Calculated properties

At the GGA-PBEsol level, substitutional Ag on the Mg site in MgRh₂Bi₄ (space group R3̄m, rhombohedral) (sublattice concentration 1/4) shows a DOS near EF (about ±0.4 eV) of 0.557 states/eV per atom.
According to HSE, a (100) surface slab of ZrRu₂Si₂ (film thickness ~8 Å, plane indexed on the ordered lattice, Ni replacing the outermost Ru atoms) has a DOS near EF (about ±0.2 eV) of 0.393 states/eV per atom, a spin polarization P close to the Fermi level of 8.61 % and a largest on-site spin moment of 0.305 Bohr magnetons.